Formula, Symmetry, Theory, Remark, Electron-phonon coupling constant λ, Electrons' mean free path at 300 K [nm]
HfNb2WP4, Pmm2, r2SCAN meta-GGA, doubtful, 0.362, 7.174